Calculated properties

Task: estimate the harmonic transition-state theory on r²SCAN+rVV10//rev-vdW-DF2 result for the reaction Ru(dmpd)2* → Ru(CH3C(CH)CHC(CH2)CH3)(dmpd)* + H* on Ru(0001) precovered with 0.6 dmpd per nm² (1.59 nm² cell, dmpd: 2,4-dimethylpentadienyl) (remark: the same calculation in rev-vdW-DF2 missed its lab check on clean surfaces' barriers; any barrier to entering the layer is left out; may be too fast, as any rise to the separated fragments isn't counted).
Answer: log10 of the reactive sticking probability at 300 °C, assuming no blocking by the layer 0.0